Simulation summary

r2SCAN gives the (010) surface of Ga2 Mn1 O4 [C2/m] (6.0 Å thick) (remark: not the ground state) a largest spin moment on one atom of 4.325 μB.

SevenNet-0 (machine-learned potential) predicts that Ga2 Mo1 Ti2 [P4/mbm] (remark: doubtful: the cell is unstable against strain in DFT) has a bulk modulus of 150 GPa.

PBEsol predicts that the (10-10) surface of In2 Mg1 Rh3 [P-3m1] (11.6 Å thick) has a density of states within about 0.2 eV of the Fermi level of 0.429 states/eV per atom.

HSE06 gives the (100) surface of Mo1 Ta3 [I4/mmm] (6.9 Å thick) (remark: doubtful) a density of states within about 0.2 eV of the Fermi level of 0.958 states/eV per atom.